DFT results

With rev-vdW-DF2, we obtain for adsorbed AlI$_3$ on bare Cu(111) (molecular adsorption, coverage 1.14 nm⁻²) (remark: partly dissociated, with a bond stretched by over 18%) a shortest interfacial Al-Cu bond, adsorbate Al to substrate Cu of 2.48 Å.